Computed values

amorphous SiO2 containing one OH for every six silicon atoms (simulated as Si36O75H6), one triplet O2 molecule, at one supercell's bottleneck, with a closest O–H contact of 1.97 Å and its centre 0.63 Å from the nearest atom of the empty host by r²SCAN+rVV10 (remark: not checked against measurements; the glass is a bond-switching model; the search can miss sites where the gas takes an electron or reacts) → gas permeation barrier, taken as the maximum insertion energy along the easiest path through the glass with respect to the free gas 0.68 eV, diffusion activation energy ED (maximum along the most favourable pathway through the glass, measured from the most stable site) 1.00 eV, ΔE_ZPE for the barrier to permeation 0.03 eV